Simulation summary

Ga substituting for Si in plane 1 (site 2, 1 Ti, 1 Ge and 3 Si neighbors) of the amorphous Ti$_{0.50}$(Si,Ge)0.50/Si$_{0.5}$Ge$_{0.5}$ interface (wide sample 9); a tunnelling model on r2SCAN (VASP, relaxed); log10 of the specific contact resistivity in Ω·cm² -9.17
Ga-for-Si substitution in layer 1 of a-Ti$_{0.33}$Si$_{0.67}$/Si interface sample 2 (site 3, NN: 2 Ti + 4 Si); a tunnelling model on r2SCAN (VASP, relaxed, force limit: 0.01); log10 of the specific contact resistivity in Ω·cm² -9.07
B replacing Ge in atomic plane 1 at an amorphous Ti$_{0.62}$(Si,Ge)0.38 contact to Si$_{0.5}$Ge$_{0.5}$ (sample 3, site 2, nearest neighbours: 3 Ti and 1 Si); a tunnelling model on r2SCAN (VASP, relaxed); log10 of the specific contact resistivity in Ω·cm² -9.05
Se-for-Si substitution in layer 1 of a-Ti$_{0.50}$Si$_{0.50}$/Si interface sample 14 (site 2, NN: 4 Ti + 3 Si); a tunnelling model on HSE06 (our DFT code, unrelaxed); log10 of the specific contact resistivity in Ω·cm² -9.16
As_Si at the a-Ti$_{0.50}$Si$_{0.50}$/Si contact (plane 2, site 1, 4 Si neighbours, sample 15); a tunnelling model on r2SCAN (VASP, relaxed, force limit: 0.01); log10 of the specific contact resistivity in Ω·cm² -9.32
silicon contacted by amorphous Ti$_{0.50}$Si$_{0.50}$ (wide sample 6) with the Si atom at site 5 of plane 1 (first neighbours: 1 Ti, 4 Si) replaced by Sb; a tunnelling model on HSE06 + spin-orbit coupling; log10 of the specific contact resistivity in Ω·cm² -9.07
As dopant occupying Si site 1 in layer 4 of an amorphous Ti$_{0.50}$(Si,Ge)0.50 contact to Si$_{0.5}$Ge$_{0.5}$ (1 Ge and 3 Si nearest neighbors, sample 2); a tunnelling model on r2SCAN (VASP, relaxed); log10 of the specific contact resistivity in Ω·cm² -9.49
Al_Ge at the a-Ti$_{0.33}$(Si,Ge)0.67/Si$_{0.5}$Ge$_{0.5}$ interface (layer 3, site 4, neighbors: 1 Ti + 1 Ge + 3 Si, sample 4); a tunnelling model on r2SCAN (VASP, relaxed); log10 of the specific contact resistivity in Ω·cm² -9.29
In for Si in plane 1 (site 1, with 4 Si as neighbours) at a contact of amorphous Ti0.50Si0.50 on Si, sample 8; a tunnelling model on r2SCAN (VASP, relaxed, spin orbit: False); log10 of the specific contact resistivity in Ω·cm² -8.96
Sn-doped a-Ti$_{0.50}$(Si,Ge)0.50/Si$_{0.5}$Ge$_{0.5}$ contact (wide sample 10, dopant on Si site 1 in plane 3, coordination: 1 Ge + 3 Si); a tunnelling model on r2SCAN (VASP, relaxed); log10 of the specific contact resistivity in Ω·cm² -8.80
Sb_Ge at film site 20 of the a-Ti$_{0.50}$(Si,Ge)0.50/Si$_{0.5}$Ge$_{0.5}$ contact (wide sample 6, neighbors: 7 Ti, 1 Ge, 1 Si); a tunnelling model on r2SCAN (VASP, relaxed, force limit: 0.01, spin orbit: False); log10 of the specific contact resistivity in Ω·cm² -8.84
B for Si in plane 3 (site 1, with 4 Si as neighbours) at a contact of amorphous Ti0.50Si0.50 on Si, sample 9; a tunnelling model on r2SCAN (VASP, relaxed); log10 of the specific contact resistivity in Ω·cm² -8.98
B-for-Si substitution in layer 1 of a-Co$_{0.50}$Si$_{0.50}$/Si interface sample 4 (site 3, NN: 3 Co + 2 Si); a tunnelling model on HSE06 + spin-orbit coupling; log10 of the specific contact resistivity in Ω·cm² -9.07
P_Si at the a-Ti$_{0.50}$Si$_{0.50}$/Si contact (plane 3, site 4, 4 Si neighbours, sample 17); a tunnelling model on r2SCAN (VASP, relaxed); log10 of the specific contact resistivity in Ω·cm² -9.37
Sn-for-Si substitution in layer 2 of a-Ti$_{0.50}$Si$_{0.50}$/Si interface sample 9 (site 4, NN: 2 Ti + 4 Si); a tunnelling model on HSE06 + spin-orbit coupling; log10 of the specific contact resistivity in Ω·cm² -9.10
S-for-Ge substitution at plane 5, site 8 (1 Ge + 3 Si coordination) in wide sample 3 of the a-Ti$_{0.50}$(Si,Ge)0.50-on-Si$_{0.5}$Ge$_{0.5}$ contact; a tunnelling model on r2SCAN (our DFT code, on VASP's structure); log10 of the specific contact resistivity in Ω·cm² -9.36
In dopant occupying Si site 1 in layer 3 of an amorphous Ti$_{0.50}$(Si,Ge)0.50 contact to Si$_{0.5}$Ge$_{0.5}$ (3 Ge and 1 Si nearest neighbors, sample 4); a tunnelling model on r2SCAN (VASP, relaxed, force limit: 0.01, spin orbit: False); log10 of the specific contact resistivity in Ω·cm² -9.22
silicon contacted by amorphous Ti$_{0.50}$Si$_{0.50}$ (wide sample 6) with the Si atom at site 5 of plane 1 (first neighbours: 1 Ti, 4 Si) replaced by Al; a tunnelling model on r2SCAN (VASP, relaxed); log10 of the specific contact resistivity in Ω·cm² -9.00
sulfur incorporated in the film on the Si site surrounded by 2 Ti and 3 Si atoms (site 1) in wide sample 3 of silicon contacted with amorphous Ti$_{0.50}$Si$_{0.50}$; a tunnelling model on r2SCAN (VASP, unrelaxed); log10 of the specific contact resistivity in Ω·cm² -9.38
In_Si at the a-Mo$_{0.33}$Si$_{0.67}$/Si contact (plane 2, site 4, 4 Si neighbours, sample 2); a tunnelling model on HSE06 (VASP, unrelaxed); log10 of the specific contact resistivity in Ω·cm² -8.87
P for Ge in plane 3 (site 4, with 3 Ge and 1 Si as neighbours) at a contact of amorphous Ti0.50(Si,Ge)0.50 on Si0.5Ge0.5, sample 4; a tunnelling model on HSE06 (VASP, unrelaxed); log10 of the specific contact resistivity in Ω·cm² -9.31
As for Si in plane 3 (site 3, with 4 Si as neighbours) at a contact of amorphous Y0.33Si0.67 on Si, sample 4; a tunnelling model on HSE06 + spin-orbit coupling (our DFT code); log10 of the specific contact resistivity in Ω·cm² -9.34
P_Si at the a-Co$_{0.50}$Si$_{0.50}$/Si contact (plane 3, site 3, 4 Si neighbours, sample 2); a tunnelling model on r2SCAN (VASP, relaxed); log10 of the specific contact resistivity in Ω·cm² -9.38